Simulation summary

Q: What does r2SCAN meta-GGA give for an In atom (bonded to 6 O; 3.42 Å from the defect) at an O vacancy with one H 2.2 Å away (charge -1; as H on metal; the missing O was bonded to 2 Ga and 1 Zn; the metals nearest to the vacant site are Ga at 1.6 Å, Ga at 1.6 Å, Zn at 2.1 Å, Ga at 3.2 Å and Zn at 3.4 Å) in amorphous InGaZnO4 (cooled at 3 K/ps) (remark: not checked against measurements; a learned potential made the glass; metals trap two of the electrons, and in HSE06 such forms are almost never as stable as charge +1; without the cell's charged background, about 0.2 eV higher per unit of positive charge; with the core hole its sign may differ)?
A: The In 1s binding energy shift in the initial-state approximation, relative to the In mean in the pristine film is -0.17 eV and the ΔE_B(In 1s, initial state) with respect to the same site in the defect-free cell is -0.01 eV.

Task: estimate the rev-vdW-DF2 result for subsurface H (interstitial) at stepped Rh(211) (H coverage 15.5 atoms/nm² (11 per cell), most weakly bound atom at its most stable subsurface site within 2.15 Å of the surface, the rest staying adsorbed).
Answer: smallest of the three hydrogen vibration frequencies in the rigid-lattice approximation 608 cm^-1, H vib. freq. (fixed host, 2nd highest of 3 modes) 646 cm^-1 and frozen-host frequency of the hardest of the three vibrational modes of the hydrogen atom 718 cm^-1

Q: What does HSE06 hybrid DFT give for an O vacancy near the interface of orthorhombic Hf0.5Zr0.5O2(100) on amorphous Al2O3 (4.2 Å into the amorphous Al2O3 from interface 1, at a site bonded to 3 Al) (remark: one site in one model)?
A: The net spin magnetic moment in charge state +2 is 0.00 μB and the shortest Al-Al distance across the vacancy in charge state +2 is 3.36 Å.

Task: estimate the optB86b-vdW on r2SCAN geometries result for iridium at the nickel position (Ir_Ni) in cubic Ni3Si [Pm-3m, cubic] (Δμ_i ≤ 0 and vacancy E_f ≥ 0 as the only bounds on the rich limits, no limits from other compounds) (remark: not checked against measurements).
Answer: solution energy of Ir under Ni-rich conditions, relative to bulk Ir 0.44 eV and solution energy of Ir under Si-rich conditions, relative to bulk Ir -0.16 eV

Task: estimate the binary-encounter-Bethe (BEB) theory on Hartree-Fock orbitals with an ωB97M-V threshold result for gaseous SeH(NiPr2) (name: (diisopropylamido)hydridoselenium) (remark: not checked against measurements).
Answer: electron energy at the peak of the ionisation cross section 72 eV

Task: estimate the PBEsol ΔSCF on r2SCAN+rVV10 geometries result for a Hf atom (bonded to 4 Br, and to F of the surface) of intact adsorbed HfBr4 on (0001) face of beta-Si3N4 with surface densities of 6.0 nm⁻² F and 6.0 nm⁻² NH (adsorbate coverage of 0.67 per nm²) (remark: its lab check passed, but had no case like this; its calibration, in a metal, may not carry over; less sure for a transition metal in a compound).
Answer: Hf 4f7/2 BE (vs. E_vac of the adsorbate-free surface, one-point calibration to experiment) 22.46 eV

Q: What does r2SCAN on HSE06 geometries give for lanthanum at the hafnium position next to scandium at the hafnium position (La_Hf–Sc_Hf) in HfZrO4 [Pc, monoclinic] (polar orthorhombic phase, Hf and Zr in alternate (001) planes, charge -1, spin 1/2, about C1 symmetry, nucleus: O with 1 O at 2.08 Å, 2 Zr at 2.17 to 2.29 Å, 1 Hf at 2.20 Å and 1 Sc at 2.31 Å, 2.08 Å from the atom with the most spin) (remark: this charge is never the stable one; in a test radical the isotropic part was over 25% off the all-electron value)?
A: The isotropic ¹⁷O hyperfine constant A_iso is -95.8 MHz and the ¹⁷O anisotropic hfi parameter (A∥ − a)/2 is -63.5 MHz.

Q: What does optB88-vdW//rev-vdW-DF2 give for CH3C(CH2)NH2* on Al/Cu-terminated η2-CuAl(001), Miller indices in the b < c < a setting (remark: the same calculation in rev-vdW-DF2 missed its lab check)?
A: The chemisorption or physisorption energy (negative if bound) is -2.11 eV and the ΔE_form with CH4, NH3 and H2 gases as the energy reference is 1.11 eV.